{"compound": "BN", "space_group": "F-43m", "system": "holes", "method": "PBEsol on HSE06 bands+SOC", "remark": "The power factor isn't converged with the carriers' mesh of wavevectors", "drift mobility μ_d at T = 300 K [cm² V⁻¹ s⁻¹]": 390, "weighted mobility (T = 300 K) [cm² V⁻¹ s⁻¹]": 930, "carrier diffusion coefficient at 300 K [cm²/s]": 10, "momentum scattering time (300 K) [fs]": 170, "percentage of resistivity due to acoustic-phonon scattering, rounded to the nearest 5 percent": 75, "conductivity effective mass at 300 K [m_0]": 0.78}